low-density a-SiO2, one Xe atom, at the migration bottleneck of one glass model, inside a ring with 10 Si and 10 O members, centred 2.88 Å from the nearest atom before gas insertion, tightest contact 3.08 Å from guest Xe to host O
functional: transition-state theory on r2SCAN+rVV10
remark: not checked against measurements; the glass is a bond-switching model; the top is approximate, as no saddle converged; uncertain by an order of magnitude or more; a real film may be far more permeable
log10 of the permeability in mol/(m s Pa) (that cell's, dilute gas, 200 °C): -16.7
log10 of the permeability in mol/(m s Pa) (that cell's, dilute gas, 400 °C): -16.0
log10 of the permeability in mol/(m s Pa) (that cell's, dilute gas, 900 °C): -15.1

organosilicate glass (SiCOH) with two methyl groups to three Si (modelled as Si27C18O45H54), one NO molecule
functional: transition-state theory on PBE0-D3(BJ) on r2SCAN+rVV10 geometries
remark: not checked against measurements; the glass is a bond-switching model; the search can miss sites where the gas takes an electron or reacts; uncertain by an order of magnitude or more; a real film may be far more permeable; in some cells one of the path's saddles is unconfirmed, so the barrier may be too low, or the top is approximate, as no saddle converged, or what the saddle joins is unconfirmed
log10 of the permeability in mol/(m s Pa) (dilute gas, 25 °C, median over 5 cells): -17.4
log10 of the permeability in mol/(m s Pa) (dilute gas, 200 °C, median over 5 cells): -16.3
log10 of the permeability in mol/(m s Pa) (dilute gas, 400 °C, median over 5 cells): -15.7